Formula	Space group	Case	Method	Remark	Substitutional energy [eV]
Bi10Se3	R-3m	Se-site Te (3-fold site), 1-in-12 replacement	rVV10	-	0.2
ScTi5Co6	C2/m	Ti-site Hf (site 2 of 3), 1-in-10 replacement	MACE-MPA-0 (machine-learned potential)	-	0.1
Lu2S2Te	Immm	S-site P, 1-in-10 replacement	PET-OMat-S (machine-learned potential)	-	2.3
SrTa2V2O11	Cm	Ta-site Zr (site 2 of 2), 1-in-4 replacement	N12	doubtful: it includes the strain energy of another functional's geometry	1.1
CaLaSe2	I4_1/amd	Se-site Br, 1-in-16 replacement	optPBE-vdW	doubtful: it includes the strain energy of another functional's geometry	1.0
PdAu2Cu4Sn5	P3m1	Cu-site Mn (site 1 of 4), 1-in-12 replacement	r2SCAN meta-GGA	doubtful	0.0
NbRh	P4/mmm	Rh-site Ag, 1-in-16 replacement	PET-OMat-S (machine-learned potential)	-	1.4
Ca3As2P	P-62m	Ca-site Li (site 2 of 2), 1-in-18 replacement	PET-OMAD-S (machine-learned potential)	-	1.9
KPO2F2	Pnma	P-site Si, 1-in-4 replacement	PBEsol+D3(BJ)	doubtful: it includes the strain energy of another functional's geometry	0.9
Ti2Rh	I4/mmm	Ti-site vanadium, 1-in-18 replacement	HSE06 hybrid DFT	-	0.5
Ta2W5	R-3m	W-site Mo (next to 4 Ta and 4 W), 1-in-20 replacement	r²SCAN+SOC	doubtful: it includes the strain energy of another functional's geometry	-0.1
Sr2Au2Ge3	P2_1/m	Ge-site As (9-fold site), 1-in-12 replacement	SevenNet-l3i5 (machine-learned potential)	-	-0.3
MgCuO2	Cmme	Cu-site Li, 1-in-8 replacement	BEEF-vdW	doubtful: it includes the strain energy of another functional's geometry	-2.6
NiC4N6	P42/mnm	Sb substituting for Ni, 1 in 4	N12	doubtful: it includes the strain energy of another functional's geometry	0.7
BaAg2Bi2	Cmme	Bi-site In (5-fold site), 1-in-12 replacement	vdW-DF-C09	doubtful: it includes the strain energy of another functional's geometry	0.4
SrMgS2O8	R-3	O-site N (3-fold site), 1-in-24 replacement	r2SCAN meta-GGA	-	4.9
CdSiP2 chalcopyrite	-	Cd-site Pd, 1-in-10 replacement	SCAN+rVV10	doubtful: it includes the strain energy of another functional's geometry	0.6
Ta2WMoS8	P3m1	Ta-site Y (site 1 of 2), 1-in-6 replacement	rVV10	-	0.3
Mn2Ni9Sb	P4/mmm	Sb-site Sn, 1-in-4 replacement	GGA-PBEsol	-	-0.1
Ti4GaC2As	P-6m2	Ti-site Ta (site 2 of 2), 1-in-16 replacement	GGA-PBEsol	-	0.2
Ti3Ni2Si4	C2/m	Ni-site Ag, 1-in-8 replacement	r2SCAN meta-GGA	-	2.5
MoPt6Pd	P4/mmm	Cu substituting for Pt (next to 4 Pd and 8 Pt), 1 in 24	GGA-PBEsol	-	0.2
Zn2PBr	P-4m2	Br-site Se, 1-in-8 replacement	r²SCAN+D4	-	1.1
double perovskite Sr2LuBiO6	-	Lu-site Y, 1-in-4 replacement	HSE06 hybrid DFT	doubtful: it includes the strain energy of another functional's geometry	-0.1